Relaxed structures from a DFT study of an O vacancy near the interface of amorphous Al2O3 on β-Ga2O3(-201)

They can include metastable forms and reference structures, such as a clean host or a free molecule. Learned potentials proposed many of the starting structures, and made any amorphous part.

A reaction's end (Al48Ga60HO161, charge +1), relaxed in r2SCAN:
270
Lattice="10.5862 0 0 0.3246 10.5813 0 0 0 25.3893" pbc="T T T"
Ga 3.648 7.021 0.003
Al 0.462 9.957 0.035
Ga 6 8.738 0.104
Ga 9.86 2.275 0.335
Ga 7.842 0.159 0.434
Ga 1.707 4.218 0.539
O 5.379 6.934 0.671
H 3.169 4.69 0.998
O 7.609 9.084 1.03
O 0.961 2.653 1.108
O 0.41 5.522 1.062
O 8.369 6.117 1.144
O 4.752 9.937 1.111
O 9.593 0.472 1.186
O 6.129 4.014 1.181
O 6.632 1.419 1.29
O 3.878 1.914 1.269
O 2.597 7.681 1.305
O 10.476 8.483 1.312
O 1.843 10.419 1.326
O 8.74 3.383 1.378
Ga 6.363 5.865 1.958
Ga 4.354 3.614 2.242
Ga 0.998 7.163 2.245
Ga 8.659 7.993 2.18
Ga 3.185 9.268 2.219
Ga 2.035 1.563 2.256
Ga 5.068 0.723 2.429
Ga 7.258 2.86 2.512
Ga 9.307 4.934 2.493
Ga 10.81 10.08 2.64
O 4.818 5.298 3.028
O 7.046 7.321 3.085
O 2.723 3.168 3.204
O 3.305 0.362 3.31
O 9.849 6.691 3.258
O 5.495 2.479 3.385
O 7.614 4.601 3.371
O 2.03 5.989 3.396
O 4.267 8.152 3.416
O 1.474 8.806 3.412
O 0.605 1.04 3.504
O 10.483 3.893 3.538
O 9.229 9.407 3.453
O 6.448 10.203 3.521
O 8.318 1.72 3.599
Ga 3.721 6.48 3.965
Ga 5.965 8.487 4.035
Ga 1.605 4.336 4.089
Ga 7.78 0.061 4.181
Ga 9.991 2.234 4.17
Ga 9.736 6.865 5.145
Ga 3.179 0.502 5.179
Ga 7.548 4.744 5.229
Ga 5.378 2.608 5.266
Ga 1.363 8.938 5.264
O 4.889 0.914 5.726
O 9.26 5.179 5.717
O 0.842 7.25 5.723
O 3.059 9.403 5.741
O 7.082 3.049 5.758
O 4.21 3.825 5.935
O 1.473 4.47 5.939
O 6.386 5.946 5.93
O 3.643 6.579 5.858
O 8.584 8.041 5.94
O 5.847 8.678 5.904
O 7.675 0.237 6.011
O 2.048 1.703 5.966
O 9.863 2.374 6.008
O 10.774 10.153 5.98
Ga 0.493 1.118 7.002
Ga 8.103 2.006 7.04
Ga 2.665 3.238 6.989
Ga 10.276 4.127 7.004
Ga 4.837 5.366 6.954
Ga 1.882 6.218 6.967
Ga 7.038 7.467 6.97
Ga 4.086 8.335 6.952
Ga 9.22 9.569 7.002
Ga 6.249 10.457 6.999
O 2.512 7.765 7.949
O 9.312 0.76 8.014
O 6.533 1.43 8.009
O 0.912 2.888 8
O 8.721 3.559 8.021
O 3.095 5.008 7.986
O 0.335 5.648 8.003
O 5.264 7.103 7.975
O 7.45 9.208 7.998
O 4.703 9.87 7.985
O 1.541 0.042 8.21
O 3.723 2.17 8.198
O 5.889 4.299 8.199
O 8.079 6.4 8.203
O 10.267 8.5 8.21
Ga 3.233 0.491 8.773
Ga 5.395 2.632 8.805
Ga 7.565 4.746 8.816
Ga 9.766 6.833 8.805
Ga 1.374 8.945 8.783
Ga 9.194 0.905 9.877
Ga 0.786 3.04 9.866
Ga 2.977 5.148 9.864
Ga 5.167 7.248 9.851
Ga 7.345 9.356 9.868
O 0.31 1.349 10.404
O 2.493 3.46 10.398
O 4.673 5.577 10.426
O 6.862 7.673 10.417
O 9.041 9.797 10.411
O 3.119 0.636 10.626
O 8.033 2.114 10.624
O 10.21 4.241 10.623
O 1.82 6.342 10.65
O 3.999 8.441 10.606
O 1.252 9.088 10.634
O 6.182 10.573 10.602
O 5.291 2.772 10.658
O 7.466 4.891 10.675
O 9.661 6.986 10.662
Ga 1.353 0.279 11.634
Ga 6.479 1.528 11.647
Ga 4.639 9.983 11.623
Ga 3.53 2.411 11.668
Ga 8.664 3.657 11.659
Ga 5.696 4.531 11.716
Ga 0.257 5.765 11.684
Ga 7.887 6.63 11.718
Ga 2.452 7.871 11.661
Ga 10.083 8.734 11.671
O 1.984 1.81 12.64
O 10.704 10.287 12.63
O 4.735 1.175 12.71
O 6.931 3.3 12.734
O 4.125 3.958 12.668
O 6.32 6.069 12.708
O 8.524 8.175 12.665
O 2.878 9.612 12.664
O 7.521 0.449 12.831
O 9.713 2.583 12.829
O 1.3 4.682 12.846
O 9.119 5.416 12.773
O 0.687 7.537 12.78
O 5.681 8.914 12.826
O 3.462 6.847 12.94
Ga 9.217 0.905 13.351
Ga 0.82 3.007 13.391
Ga 7.364 9.356 13.413
Ga 2.965 5.154 13.459
Ga 5.156 7.277 13.467
Al 2.799 9.746 14.434
Al 4.676 1.224 14.515
Al 6.891 3.392 14.532
Al 9.147 5.502 14.599
Al 0.571 7.653 14.596
O 4.458 10.166 14.94
O 6.305 1.771 14.997
O 1.302 0.26 15.144
O 8.548 3.881 15.082
O 0.197 5.986 15.116
O 9.087 0.997 15.186
O 0.742 2.933 15.219
O 5.671 4.54 15.207
O 2.174 8.248 15.155
O 2.885 5.063 15.268
O 8.021 6.688 15.314
O 5.337 7.386 15.312
O 7.271 9.502 15.252
O 3.535 2.325 15.35
O 9.997 8.768 15.393
Al 6.438 6.082 15.914
Al 1.866 1.733 15.998
Al 7.316 0.683 16.107
Al 4.07 3.912 16.099
Al 9.649 2.745 16.216
Al 5.571 9.067 16.161
Al 10.503 10.368 16.173
Al 1.367 5.175 16.447
Al 8.47 8.308 16.417
Al 2.354 8.329 16.959
O 5.662 0.146 17.06
O 0.112 1.392 17.123
O 7.982 2.256 17.087
O 10.486 4.193 17.188
O 8.737 10.211 17.23
O 6.759 8.094 17.331
O 3.96 9.072 17.259
O 2.654 4.193 17.437
O 6.932 5.26 17.391
O 1.519 6.803 17.351
O 2.616 1.061 17.539
O 1.05 9.473 17.457
O 5.098 3.529 17.671
O 9.322 7.208 17.701
Al 4.107 0.172 17.902
Al 6.98 3.422 18.09
Al 1.091 0.451 18.273
Al 8.213 5.962 18.35
Al 3.816 4.136 18.726
Al 0.335 7.443 18.681
Al 7.803 0.575 18.8
Al 10.224 4.131 18.918
O 8.472 4.28 18.989
Al 6.643 8.295 19.099
O 6.632 1.945 19.183
O 10.722 5.769 19.563
O 2.119 7.942 19.633
O 4.38 0.479 19.654
O 4.18 5.58 19.676
O 7.494 6.829 19.712
O 4.939 8.358 19.707
O 7.555 9.66 19.697
O 1.17 0.228 19.95
O 9.142 0.713 19.893
O 0.465 2.911 19.883
O 10.315 8.61 19.923
O 3.498 2.968 20.018
Al 3.62 7.2 20.111
Al 5.224 2.094 20.285
Al 1.95 3.092 20.83
Al 1.245 9.16 20.814
Al 9.061 9.628 20.85
Al 4.432 9.743 20.766
Al 10.521 1.313 20.895
O 5.827 3.746 20.994
Al 5.045 5.325 21.344
Al 0.34 5.832 21.308
Al 8.008 6.509 21.376
O 1.681 4.679 21.703
O 2.923 9.488 21.737
O 9.254 5.251 21.847
O 4.105 6.898 21.809
O 8.664 8.044 21.919
O 10.618 10.266 21.919
O 5.405 1.507 21.992
O 1.578 1.87 21.988
O 0.931 7.316 22.024
O 6.428 6.269 22.066
O 5.566 9.357 22.055
O 9.492 2.224 22.246
O 8.155 10.554 22.328
Al 6.171 0.1 22.744
Al 5.623 3.165 22.776
O 4.316 4.452 22.8
Al 5.517 7.691 22.774
Al 8.896 3.753 22.897
Al 9.273 0.653 23.208
Al 2.674 4.793 23.184
O 7.207 3.73 23.519
Al 3.071 9.526 23.504
Al 1.726 1.791 23.709
Al 0.984 7.398 23.741
Al 8.64 8.306 23.662
O 6.92 7.998 23.979
O 3.044 0.604 24.119
O 4.266 8.302 24.123
O 2.088 3.473 24.216
O 9.88 7.044 24.249
O 2.293 6.194 24.256
O 1.548 8.976 24.271
O 0.237 1.054 24.371
O 5.278 2.454 24.431
O 9.766 4.131 24.421
O 9.433 9.733 24.404
O 6.186 10.524 24.503
O 8.244 1.668 24.687
Al 4.495 1.011 25.15
Al 6.836 2.905 25.166
Al 9.59 5.651 25.296

A reaction's end (Al48Ga60HO161, charge +1), relaxed in r2SCAN:
270
Lattice="10.5862 0 0 0.3246 10.5813 0 0 0 25.3893" pbc="T T T"
Al 0.493 9.963 0.042
Ga 6.01 8.905 0.061
Ga 9.949 2.343 0.319
Ga 7.937 0.191 0.495
O 5.432 6.734 0.571
Ga 2.063 4.181 0.692
O 7.638 9.1 0.994
O 1.043 2.66 1.117
O 0.451 5.495 1.124
O 8.408 6.117 1.145
O 4.773 9.864 1.142
O 9.661 0.483 1.198
O 6.225 4.017 1.161
O 6.662 1.412 1.265
O 3.891 1.847 1.252
O 2.654 7.633 1.322
O 10.504 8.464 1.312
O 1.873 10.382 1.329
O 8.822 3.37 1.429
Ga 4.231 3.712 2.102
Ga 6.509 5.734 2.153
Ga 1.026 7.108 2.248
Ga 8.687 7.974 2.155
Ga 3.208 9.241 2.235
Ga 2.039 1.532 2.276
Ga 5.072 0.752 2.422
Ga 7.272 2.848 2.495
Ga 9.428 4.906 2.488
Ga 10.837 10.04 2.645
O 4.87 5.286 3.059
O 7.064 7.337 3.068
O 3.32 0.329 3.308
O 5.496 2.509 3.324
O 2.763 3.082 3.296
O 9.873 6.679 3.275
O 7.667 4.612 3.378
O 2.069 5.95 3.43
O 4.296 8.121 3.413
O 1.498 8.765 3.414
O 9.232 9.397 3.431
O 0.618 0.995 3.524
O 6.461 10.21 3.5
O 8.328 1.712 3.595
O 10.524 3.866 3.592
Ga 3.754 6.458 3.988
Ga 5.978 8.501 4.03
Ga 1.653 4.29 4.122
Ga 7.791 0.053 4.175
Ga 10.007 2.202 4.174
Ga 3.188 0.504 5.175
Ga 5.367 2.626 5.194
Ga 9.755 6.854 5.154
Ga 7.572 4.729 5.256
Ga 1.381 8.924 5.268
O 4.9 0.93 5.705
O 7.076 3.038 5.74
O 9.278 5.171 5.734
O 0.858 7.24 5.739
O 3.075 9.4 5.739
O 4.22 3.825 5.94
O 6.402 5.942 5.926
O 3.663 6.578 5.875
O 8.598 8.033 5.94
O 5.863 8.681 5.898
O 7.686 0.228 6.004
O 2.054 1.692 5.98
O 9.867 2.356 6.012
O 1.489 4.46 5.968
O 10.785 10.136 5.982
Ga 0.499 1.106 7.007
Ga 8.106 1.999 7.027
Ga 2.68 3.228 6.998
Ga 10.293 4.114 7.014
Ga 4.852 5.359 6.958
Ga 1.895 6.208 6.983
Ga 7.05 7.466 6.97
Ga 4.096 8.331 6.953
Ga 9.229 9.561 7.003
Ga 6.254 10.464 6.983
O 9.316 0.75 8.013
O 6.545 1.422 8.008
O 0.916 2.875 8.011
O 8.723 3.551 8.014
O 3.111 5.003 7.998
O 0.346 5.638 8.021
O 5.28 7.103 7.976
O 2.525 7.761 7.958
O 7.457 9.206 7.994
O 4.713 9.872 7.975
O 1.547 0.034 8.216
O 3.732 2.164 8.206
O 5.901 4.295 8.203
O 8.087 6.396 8.207
O 10.274 8.493 8.216
Ga 3.24 0.484 8.773
Ga 5.407 2.626 8.8
Ga 7.577 4.741 8.819
Ga 9.774 6.827 8.808
Ga 1.381 8.937 8.787
Ga 9.196 0.901 9.873
Ga 0.789 3.035 9.872
Ga 2.982 5.144 9.871
Ga 5.172 7.246 9.85
Ga 7.348 9.355 9.861
O 0.309 1.345 10.41
O 2.495 3.458 10.405
O 4.678 5.576 10.431
O 6.865 7.673 10.42
O 9.041 9.795 10.415
O 3.121 0.632 10.627
O 8.036 2.112 10.625
O 10.211 4.238 10.626
O 4.002 8.438 10.606
O 1.253 9.084 10.638
O 6.184 10.57 10.601
O 5.295 2.769 10.656
O 7.47 4.889 10.677
O 1.824 6.338 10.655
O 9.662 6.984 10.666
Ga 1.354 0.275 11.634
Ga 6.481 1.525 11.643
Ga 4.641 9.98 11.622
Ga 3.534 2.407 11.666
Ga 8.666 3.654 11.66
Ga 5.699 4.527 11.715
Ga 0.257 5.763 11.686
Ga 7.889 6.628 11.719
Ga 2.455 7.869 11.661
Ga 10.084 8.732 11.671
O 1.987 1.806 12.643
O 10.706 10.283 12.635
O 4.736 1.172 12.71
O 6.932 3.297 12.734
O 4.128 3.955 12.669
O 6.322 6.066 12.711
O 8.526 8.173 12.67
O 2.879 9.61 12.664
O 7.52 0.448 12.832
O 9.713 2.581 12.832
O 1.299 4.68 12.848
O 9.119 5.413 12.775
O 0.686 7.535 12.781
O 5.681 8.913 12.828
O 3.462 6.846 12.941
Ga 9.217 0.903 13.35
Ga 0.822 3.003 13.389
Ga 7.364 9.355 13.412
Ga 2.966 5.152 13.455
Ga 5.157 7.275 13.466
Al 2.795 9.746 14.433
Al 4.672 1.223 14.512
Al 6.888 3.389 14.53
Al 9.142 5.501 14.599
Al 0.564 7.654 14.593
O 4.454 10.166 14.94
O 6.3 1.77 14.999
O 1.298 0.258 15.147
O 8.542 3.881 15.083
O 0.191 5.987 15.115
O 9.082 0.997 15.187
O 0.738 2.931 15.218
O 5.668 4.538 15.208
O 2.168 8.249 15.153
O 2.882 5.063 15.264
O 8.016 6.687 15.315
O 5.334 7.386 15.312
O 7.267 9.502 15.252
O 3.53 2.323 15.352
O 9.99 8.769 15.393
Al 6.433 6.079 15.911
Al 1.86 1.733 15.998
Al 7.312 0.683 16.107
Al 4.064 3.912 16.094
Al 9.644 2.745 16.212
Al 5.564 9.069 16.159
Al 10.496 10.369 16.172
Al 1.36 5.177 16.441
Al 8.461 8.31 16.413
Al 2.344 8.33 16.954
O 5.655 0.147 17.062
O 0.105 1.391 17.123
O 7.977 2.26 17.089
O 10.478 4.194 17.181
O 8.729 10.216 17.234
O 1.511 6.804 17.347
O 6.755 8.1 17.333
O 3.95 9.073 17.257
O 2.644 4.195 17.431
O 6.921 5.268 17.396
O 2.606 1.061 17.541
O 1.037 9.469 17.459
O 5.09 3.534 17.671
O 9.31 7.214 17.701
Al 4.099 0.173 17.9
Al 6.974 3.431 18.088
Al 1.081 0.449 18.274
Al 8.2 5.972 18.355
Al 3.806 4.151 18.718
Al 0.322 7.456 18.672
Al 7.798 0.585 18.8
Al 10.216 4.136 18.91
O 8.464 4.29 18.99
Al 6.641 8.311 19.097
O 6.626 1.957 19.185
O 10.716 5.774 19.553
O 2.104 7.954 19.621
O 4.368 0.495 19.653
O 4.168 5.6 19.661
O 7.486 6.842 19.723
O 4.933 8.382 19.695
O 7.544 9.675 19.709
O 9.134 0.721 19.899
O 0.455 2.913 19.873
O 10.29 8.611 19.925
O 1.159 0.219 19.951
O 3.489 2.987 20.015
Al 3.612 7.222 20.082
Al 5.209 2.118 20.272
Al 1.936 3.099 20.819
Al 1.225 9.151 20.821
Al 4.416 9.758 20.76
Al 10.518 1.314 20.897
Al 9.052 9.642 20.861
O 5.814 3.779 20.981
Al 5.029 5.354 21.33
Al 0.337 5.842 21.294
Al 8.004 6.522 21.387
O 1.668 4.683 21.699
O 2.918 9.486 21.741
O 4.108 6.936 21.778
O 9.255 5.267 21.851
O 10.607 10.268 21.923
O 5.39 1.545 21.981
O 1.572 1.872 21.973
O 0.905 7.349 21.99
O 8.632 8.061 21.956
O 6.421 6.284 22.082
O 5.559 9.378 22.053
O 9.498 2.231 22.247
O 8.148 10.579 22.34
Al 6.161 0.141 22.712
Al 5.498 7.713 22.746
Al 5.625 3.208 22.761
O 4.313 4.497 22.798
Al 8.911 3.761 22.898
Al 9.274 0.665 23.223
Al 2.65 4.759 23.191
O 7.217 3.741 23.504
Al 3.079 9.516 23.506
Al 1.729 1.797 23.695
Al 0.961 7.416 23.707
Al 8.634 8.3 23.704
O 6.887 7.971 24.027
O 3.04 0.6 24.098
O 4.272 8.27 24.145
O 2.13 3.443 24.225
O 2.257 6.212 24.179
O 9.882 7.032 24.256
O 1.557 8.97 24.27
O 0.251 1.058 24.369
O 5.281 2.506 24.418
O 9.774 4.115 24.43
O 9.447 9.734 24.411
O 6.12 10.568 24.456
O 8.276 1.678 24.696
Al 4.47 1.081 25.097
Al 6.861 2.897 25.149
H 5.992 6.439 25.218
Al 9.672 5.632 25.327
Ga 3.574 6.944 25.349

A reaction's end (Al48Ga60HO161, charge +1), relaxed in HSE06:
270
Lattice="10.5862 0 0 0.3246 10.5813 0 0 0 25.3893" pbc="T T T"
Al 0.462 9.962 0.034
Ga 5.999 8.748 0.095
Ga 9.854 2.277 0.339
Ga 7.846 0.166 0.439
Ga 1.695 4.221 0.532
O 5.371 6.946 0.653
H 3.157 4.701 0.988
O 7.609 9.091 1.018
O 0.96 2.653 1.096
O 0.403 5.526 1.058
O 8.367 6.12 1.145
O 4.748 9.942 1.111
O 9.593 0.475 1.182
O 6.132 4.015 1.18
O 6.63 1.425 1.287
O 3.881 1.917 1.271
O 2.595 7.687 1.307
O 10.473 8.488 1.318
O 1.837 10.421 1.33
O 8.744 3.386 1.385
Ga 6.35 5.877 1.939
Ga 4.354 3.611 2.248
Ga 0.994 7.171 2.245
Ga 8.653 8.001 2.178
Ga 3.181 9.275 2.216
Ga 2.025 1.568 2.257
Ga 5.063 0.727 2.423
Ga 7.256 2.869 2.507
Ga 9.299 4.94 2.493
Ga 10.806 10.082 2.637
O 4.807 5.306 3.006
O 7.032 7.33 3.067
O 2.713 3.178 3.192
O 3.299 0.369 3.309
O 9.842 6.696 3.26
O 5.492 2.483 3.386
O 7.614 4.601 3.376
O 2.026 5.995 3.397
O 4.262 8.156 3.416
O 1.465 8.813 3.414
O 9.217 9.421 3.441
O 0.59 1.049 3.494
O 10.478 3.899 3.539
O 6.442 10.208 3.518
O 8.31 1.726 3.6
Ga 3.717 6.484 3.958
Ga 5.958 8.493 4.028
Ga 1.598 4.343 4.084
Ga 7.772 0.069 4.18
Ga 9.981 2.241 4.169
Ga 9.739 6.859 5.147
Ga 3.183 0.497 5.18
Ga 7.551 4.737 5.232
Ga 5.383 2.602 5.268
Ga 1.365 8.934 5.266
O 4.891 0.91 5.722
O 9.261 5.176 5.716
O 0.844 7.247 5.72
O 3.06 9.399 5.737
O 7.083 3.045 5.759
O 4.218 3.815 5.948
O 1.479 4.464 5.936
O 6.395 5.935 5.944
O 3.649 6.571 5.852
O 8.592 8.033 5.95
O 5.852 8.67 5.899
O 7.677 0.231 6.01
O 2.054 1.693 5.976
O 9.866 2.369 6.008
O 10.78 10.145 5.991
Ga 0.494 1.115 7.002
Ga 8.103 2.005 7.043
Ga 2.667 3.234 6.989
Ga 10.276 4.124 7.006
Ga 4.838 5.363 6.955
Ga 1.883 6.214 6.966
Ga 7.04 7.464 6.97
Ga 4.087 8.332 6.95
Ga 9.221 9.566 7.003
Ga 6.25 10.455 7
O 2.507 7.768 7.938
O 9.309 0.762 8.016
O 6.527 1.433 8.001
O 0.911 2.889 8.002
O 8.717 3.562 8.014
O 3.093 5.01 7.988
O 0.33 5.651 7.994
O 5.262 7.104 7.976
O 7.448 9.208 7.999
O 4.698 9.873 7.973
O 1.541 0.04 8.214
O 3.722 2.167 8.204
O 5.889 4.297 8.207
O 8.079 6.4 8.21
O 10.268 8.499 8.215
Ga 3.232 0.489 8.773
Ga 5.393 2.632 8.806
Ga 7.564 4.747 8.817
Ga 9.766 6.833 8.805
Ga 1.373 8.944 8.783
Ga 9.2 0.897 9.88
Ga 0.793 3.032 9.868
Ga 2.983 5.14 9.868
Ga 5.173 7.24 9.853
Ga 7.351 9.348 9.871
O 0.314 1.343 10.402
O 2.498 3.455 10.398
O 4.678 5.57 10.425
O 6.865 7.667 10.416
O 9.044 9.791 10.41
O 3.126 0.625 10.627
O 8.041 2.101 10.637
O 10.22 4.228 10.636
O 4.01 8.427 10.621
O 1.26 9.077 10.635
O 6.191 10.561 10.616
O 5.298 2.761 10.661
O 7.474 4.882 10.677
O 1.832 6.329 10.666
O 9.67 6.977 10.663
Ga 1.357 0.273 11.635
Ga 4.644 9.975 11.627
Ga 6.483 1.52 11.652
Ga 3.535 2.406 11.671
Ga 8.668 3.649 11.661
Ga 5.7 4.525 11.719
Ga 0.26 5.758 11.688
Ga 7.892 6.624 11.721
Ga 2.458 7.865 11.667
Ga 10.087 8.729 11.673
O 1.982 1.81 12.631
O 10.702 10.288 12.62
O 4.736 1.173 12.716
O 6.933 3.299 12.739
O 4.124 3.959 12.659
O 6.319 6.069 12.701
O 8.522 8.176 12.656
O 2.879 9.609 12.668
O 7.523 0.445 12.839
O 9.715 2.577 12.834
O 9.123 5.416 12.777
O 0.686 7.537 12.786
O 5.683 8.911 12.836
O 1.3 4.677 12.855
O 3.465 6.842 12.952
Ga 9.219 0.901 13.352
Ga 0.82 3.001 13.39
Ga 7.366 9.353 13.415
Ga 2.966 5.149 13.46
Ga 5.16 7.273 13.469
Al 2.803 9.741 14.436
Al 4.68 1.219 14.52
Al 6.897 3.387 14.537
Al 9.154 5.499 14.601
Al 0.571 7.653 14.601
O 4.459 10.163 14.941
O 6.308 1.767 15
O 1.306 0.251 15.145
O 8.554 3.881 15.082
O 0.202 5.987 15.12
O 9.091 0.989 15.187
O 0.743 2.914 15.215
O 5.678 4.535 15.213
O 2.172 8.248 15.159
O 2.886 5.049 15.267
O 8.03 6.682 15.319
O 5.353 7.382 15.311
O 7.277 9.498 15.255
O 3.54 2.319 15.361
O 9.998 8.767 15.401
Al 6.448 6.076 15.911
Al 1.867 1.722 15.995
Al 7.322 0.681 16.108
Al 4.071 3.909 16.108
Al 9.657 2.741 16.213
Al 5.578 9.064 16.162
Al 10.505 10.367 16.174
Al 8.47 8.308 16.42
Al 1.379 5.179 16.452
Al 2.351 8.334 16.959
O 5.661 0.139 17.057
O 0.115 1.386 17.12
O 7.986 2.261 17.078
O 10.505 4.186 17.185
O 8.734 10.217 17.235
O 6.766 8.094 17.334
O 3.961 9.067 17.256
O 2.673 4.212 17.442
O 6.934 5.263 17.391
O 1.519 6.809 17.354
O 2.615 1.052 17.536
O 1.049 9.474 17.459
O 5.104 3.537 17.679
O 9.322 7.212 17.706
Al 4.107 0.164 17.895
Al 6.986 3.425 18.081
Al 1.092 0.449 18.269
Al 8.209 5.969 18.348
Al 3.827 4.146 18.735
Al 0.335 7.443 18.683
Al 7.8 0.571 18.804
Al 10.226 4.136 18.912
O 8.476 4.287 18.973
Al 6.647 8.297 19.1
O 6.637 1.949 19.177
O 4.379 0.482 19.647
O 10.717 5.772 19.564
O 2.124 7.948 19.635
O 4.18 5.588 19.686
O 7.492 6.829 19.713
O 4.941 8.364 19.705
O 7.558 9.659 19.7
O 1.161 0.236 19.946
O 9.134 0.711 19.902
O 0.457 2.917 19.884
O 10.322 8.613 19.921
O 3.494 2.974 20.018
Al 3.623 7.209 20.116
Al 5.226 2.099 20.28
Al 1.943 3.096 20.827
Al 1.246 9.168 20.805
Al 9.067 9.629 20.85
Al 4.433 9.749 20.76
Al 10.514 1.316 20.897
O 5.817 3.749 20.995
Al 5.041 5.33 21.349
Al 0.332 5.831 21.308
Al 8.005 6.51 21.377
O 1.676 4.681 21.699
O 2.923 9.495 21.729
O 9.246 5.249 21.845
O 4.11 6.906 21.809
O 8.668 8.041 21.912
O 10.616 10.268 21.916
O 5.415 1.51 21.984
O 1.567 1.877 21.985
O 0.928 7.309 22.024
O 6.426 6.275 22.066
O 5.561 9.367 22.051
O 9.484 2.223 22.251
O 8.155 10.539 22.343
Al 6.17 0.102 22.745
Al 5.617 3.167 22.772
O 4.308 4.455 22.798
Al 5.517 7.702 22.766
Al 8.888 3.752 22.902
Al 9.275 0.653 23.209
Al 2.667 4.799 23.178
O 7.198 3.723 23.517
Al 3.068 9.534 23.496
Al 8.637 8.325 23.649
Al 1.716 1.799 23.704
Al 0.977 7.404 23.738
O 6.917 8.017 23.967
O 3.034 0.613 24.114
O 4.261 8.313 24.114
O 2.073 3.483 24.207
O 9.874 7.055 24.247
O 2.293 6.202 24.251
O 1.548 8.979 24.268
O 0.232 1.059 24.37
O 5.27 2.455 24.425
O 9.75 4.143 24.421
O 9.438 9.738 24.405
O 6.17 10.529 24.499
O 8.241 1.671 24.693
Al 4.487 1.015 25.146
Al 6.826 2.9 25.163
Al 9.584 5.662 25.294
Ga 3.637 7.039 25.382
